DFT results

Q: What does B3LYP-D4/C-PCM give for the aqueous oxidation of the Si-Ge bond of SiH3-GeH3 (a cluster model of SiGe) by H2O2 with HF (3 further explicit waters, etchant at 1 mol/L, its parts already together, multistep oxidation) (remark: this method missed its lab check; ωB97M-V's barriers for Ge and SiGe are far above those from measured etch rates)?
A: The rise in G at 25 °C evaluated between the same two points as the ωB97M-V barrier is 124.0 kJ/mol.